Within rev-vdW-DF2, the bond-breaking step that turns adsorbed SiHI into adsorbed SiI plus hydrogen adatom on Co/Si-terminated CoSi(100) is found to have a Si-H distance in the transition state (breaking bond) of 2.04 Å, a magnitude of the transition state's imaginary frequency (rigid slab) of 191 cm-1, a net Bader charge on the adsorbate in the transition state of -0.03 e and a zero-point correction to the forward barrier of -0.02 eV.